At the r²SCAN+rVV10 level, CsPaSb2 (cesium protactinium antimonide) (R-3m) shows a first-neighbor distance r(Pa–Sb) of 3.06 Å and a first-neighbor distance r(Cs–Sb) of 3.85 Å. According to r²SCAN, CoNiGe4 (cobalt nickel germanide) (R-3m) has a first-neighbor distance r(Co–Ge) of 2.41 Å and a first-neighbor distance r(Ni–Ge) of 2.45 Å. At the r²SCAN level, Li3Ce2HfS6 (lithium cerium hafnium sulfide) (C2/m) shows a first-neighbor distance r(Li–S) of 2.52 Å, a first-neighbor distance r(Hf–S) of 2.59 Å and a first-neighbor distance r(Ce–S) of 2.84 Å. According to r²SCAN+rVV10, Rb3Sc3TiS8 (rubidium scandium titanium sulfide) (R-3m) has a first-neighbor distance r(Ti–S) of 2.48 Å, a first-neighbor distance r(Sc–S) of 2.57 Å and a first-neighbor distance r(Rb–S) of 3.25 Å. At the r²SCAN level, intermetallic Ba3ZnIn3 (C2/m) shows a first-neighbor distance r(Zn–In) of 2.76 Å, a shortest In–In distance of 3.13 Å, a first-neighbor distance r(Ba–Zn) of 3.50 Å and a first-neighbor distance r(Ba–In) of 3.61 Å. According to r²SCAN, NaPdGaO4 (sodium palladium gallium oxide) (Imma) has a first-neighbor distance r(Ga–O) of 1.99 Å, a first-neighbor distance r(Pd–O) of 2.02 Å and a first-neighbor distance r(Na–O) of 2.14 Å. According to r²SCAN+rVV10, Ta2PdSe4S2 (C2/m) has a first-neighbor distance r(Pd–S) of 2.34 Å, a first-neighbor distance r(Pd–Se) of 2.46 Å, a first-neighbor distance r(Ta–S) of 2.49 Å and a first-neighbor distance r(Ta–Se) of 2.60 Å. At the r²SCAN level, Pt2B (Fddd) shows a first-neighbor distance r(Pt–B) of 2.17 Å. According to r²SCAN, intermetallic In6Sn5 (C2/m) has a first-neighbor distance r(In–Sn) of 3.03 Å and a shortest Sn–Sn distance of 3.16 Å. At the r²SCAN level, Gd2Sc2Ga2O (gadolinium scandium gallium oxide) (I4/mmm) shows a first-neighbor distance r(Sc–O) of 2.15 Å, a first-neighbor distance r(Gd–O) of 2.65 Å and a first-neighbor distance r(Sc–Ga) of 2.92 Å. At the r²SCAN level, NaCa2AsO (P4/mmm) shows a first-neighbor distance r(Na–O) of 2.22 Å, a first-neighbor distance r(Ca–O) of 2.33 Å and a first-neighbor distance r(Ca–As) of 3.22 Å. According to r²SCAN, intermetallic ScMgPd2Al2 (P-3m1) has a first-neighbor distance r(Pd–Al) of 2.55 Å, a first-neighbor distance r(Mg–Al) of 2.90 Å and a first-neighbor distance r(Sc–Pd) of 2.99 Å. At the r²SCAN level, Na3Ce2MnS6 (sodium cerium manganese sulfide) (C2/m) shows a first-neighbor distance r(Mn–S) of 2.68 Å, a first-neighbor distance r(Ce–S) of 2.77 Å and a first-neighbor distance r(Na–S) of 2.88 Å. At the r²SCAN level, Y2Pd4CuP3 (yttrium palladium copper phosphide) (P-4m2) shows a first-neighbor distance r(Pd–P) of 2.30 Å, a first-neighbor distance r(Pd–Cu) of 2.42 Å and a first-neighbor distance r(Y–P) of 3.09 Å. According to r²SCAN+rVV10, La3ScSe6 (lanthanum scandium selenide) (Cmc21) has a first-neighbor distance r(Sc–Se) of 2.53 Å and a first-neighbor distance r(La–Se) of 2.94 Å. At the r²SCAN level, intermetallic Ca2MgAg3Ga4 (P-4m2) shows a first-neighbor distance r(Ag–Ga) of 2.54 Å, a first-neighbor distance r(Mg–Ga) of 2.73 Å and a first-neighbor distance r(Ca–Ag) of 3.22 Å. At the r²SCAN level, SrPuN2 (strontium plutonium nitride) (P63/mmc) shows a first-neighbor distance r(Pu–N) of 2.38 Å and a first-neighbor distance r(Sr–N) of 2.73 Å. At the r²SCAN+rVV10 level, NaAgCdSe2 (sodium silver cadmium selenide) (P3m1) shows a first-neighbor distance r(Ag–Se) of 2.65 Å, a first-neighbor distance r(Cd–Se) of 2.69 Å and a first-neighbor distance r(Na–Se) of 2.95 Å. According to r²SCAN+rVV10, Y2ZnTe (Cmcm) has a shortest Zn–Zn distance of 2.77 Å, a first-neighbor distance r(Y–Zn) of 3.04 Å and a first-neighbor distance r(Y–Te) of 3.06 Å. At the r²SCAN level, intermetallic SrYPd2Al4 (Amm2) shows a first-neighbor distance r(Pd–Al) of 2.53 Å, a first-neighbor distance r(Sr–Pd) of 2.96 Å and a first-neighbor distance r(Y–Pd) of 2.96 Å. According to r²SCAN+rVV10, Na3Pb2USe6 (sodium lead uranium selenide) (C2/m) has a first-neighbor distance r(U–Se) of 2.76 Å, a first-neighbor distance r(Na–Se) of 2.95 Å and a first-neighbor distance r(Pb–Se) of 3.03 Å. At the r²SCAN+U level, Gd2CuPo2O6(SO4)2 (P-1) shows a first-neighbor distance r(S–O) of 1.47 Å, a first-neighbor distance r(Cu–O) of 1.95 Å, a first-neighbor distance r(Po–O) of 2.01 Å and a first-neighbor distance r(Gd–O) of 2.26 Å. According to r²SCAN+rVV10, Ba2InNpS6 (barium indium neptunium sulfide) (P21/c) has a first-neighbor distance r(Np–S) of 2.58 Å, a first-neighbor distance r(In–S) of 2.59 Å and a first-neighbor distance r(Ba–S) of 3.16 Å. According to r²SCAN, Rh3Zn2Si (Cmmm) has a first-neighbor distance r(Rh–Si) of 2.48 Å and a first-neighbor distance r(Rh–Zn) of 2.53 Å. According to r²SCAN+rVV10, Ba3Se2S (C2/c) has a first-neighbor distance r(Ba–S) of 3.21 Å and a first-neighbor distance r(Ba–Se) of 3.27 Å. At the r²SCAN level, intermetallic Zr4Cr4MnFe3 (Amm2) shows a shortest Cr–Cr distance of 2.46 Å, a shortest Fe–Fe distance of 2.47 Å, a first-neighbor distance r(Mn–Fe) of 2.51 Å, a first-neighbor distance r(Cr–Fe) of 2.52 Å, a first-neighbor distance r(Zr–Fe) of 2.95 Å and a first-neighbor distance r(Zr–Mn) of 2.96 Å. According to r²SCAN, Zr4CuSi (zirconium copper silicide) (P4/mcc) has a shortest Cu–Cu distance of 2.62 Å, a shortest Si–Si distance of 2.62 Å and a first-neighbor distance r(Zr–Si) of 2.82 Å. At the r²SCAN level, MgIr3B2 (magnesium iridium boride) (P6/mmm) shows a first-neighbor distance r(Ir–B) of 2.16 Å and a shortest Mg–Mg distance of 2.89 Å. According to r²SCAN, intermetallic BaIr2Al2 (P4/nmm) has a first-neighbor distance r(Ir–Al) of 2.48 Å and a first-neighbor distance r(Ba–Ir) of 3.36 Å. According to r²SCAN+rVV10, intermetallic CaCuBi2 (P4/nmm) has a first-neighbor distance r(Cu–Bi) of 2.72 Å, a shortest Bi–Bi distance of 3.20 Å and a first-neighbor distance r(Ca–Cu) of 3.24 Å. According to r²SCAN, intermetallic Sc2Rh5Ir (Pbam) has a first-neighbor distance r(Rh–Ir) of 2.73 Å and a first-neighbor distance r(Sc–Rh) of 2.74 Å. According to r²SCAN+rVV10, Rb4ScSbCl12 (P4/mmm) has a first-neighbor distance r(Sb–Cl) of 2.39 Å, a first-neighbor distance r(Sc–Cl) of 2.48 Å and a first-neighbor distance r(Rb–Cl) of 3.36 Å.